First-principles data

Task: estimate the SevenNet-l3i5 (machine-learned potential) result for TiAu4 in I4/m.
Answer: maximum phonon frequency at Γ (simulation cell) 175.9 cm^-1

Task: estimate the r²SCAN result for trigonal Be$_{6}$S$_{5}$O in P31m, no. 157 (+1.6% (0001) biaxial strain).
Answer: average volume per atom 13 Å³ per atom

Task: estimate the r²SCAN result for rhombohedral MgGeO$_{3}$ (magnesium metagermanate) in R32, no. 155.
Answer: ρ 5.013 g cm⁻³, average nearest-neighbor distance ⟨d$_{NN}$⟩ 1.927 Å, a-axis lattice constant 4.991 Å, lattice constant c 13.35 Å and mean distance between the germanium site and the 6 closest atoms 1.921 Å
Experimentally, MgGeO3 (ilmenite, R-3) has a density of 4.97 g/cm³.

Task: estimate the HSE06 result for monoclinic CdGeAs$_{2}$ (cadmium germanium arsenide) in C2, no. 5.
Answer: mean density of states in a window of roughly ±0.4 eV centred on E$_{F}$ 0.097 states/eV per atom

Q: What does HSE06 give for tetragonal KO (potassium peroxide) in P4$_{2}$/mnm, no. 136 (remark: doubtful: two programs disagree under PBEsol)?
A: The a-axis lattice constant is 5.934 Å.

Q: What does r²SCAN give for trigonal HfTiSn$_{2}$C$_{4}$ in P3m1, no. 156 (remark: without LO-TO splitting)?
A: The highest optical phonon frequency at Γ is 736 cm^-1.

Q: What does MACE-MPA-0 (machine-learned potential) give for trigonal Ba$_{3}$Au$_{2}$Zn$_{2}$As$_{4}$ in P-3m1, no. 164?
A: The average volume per atom is 27 Å³ per atom.

Task: estimate the PET-OMAD-S (machine-learned potential) result for tetragonal Cd$_{4}$BeSeTe$_{4}$ in I-4m2, no. 119.
Answer: average volume per atom 30 Å³ per atom